Formula, Space group, System, Functional, Remark, Result
tetragonal Nd4InTe2S, #139, on the lattice of La4InTe2S, PBEsol, -, mean NN distance 3.031 angstrom; mean Nd-site bond distance (CN = 6) 3.144 angstrom
Fe3CoNi8, Cmmm, +1.5% biaxial strain in the (001) plane, LDA, -, DOS near EF (about ±0.4 eV) 0.914 states/eV per atom; spin polarization P close to the Fermi level -56.08 %; maximum atom-resolved spin moment 2.744 μB
monoclinic ordered BeSnP1.5As0.5, #5, -, PET-OMAD-S (machine-learned potential), without LO-TO splitting, maximum zone-center phonon frequency (no LO-TO splitting) 586 cm⁻¹
triclinic Mg2AgGaTe3Se, #1, -, HSE06, -, energy difference ΔE with respect to the Cm arrangement having 67% dissimilar-atom pairs 9.512 meV/atom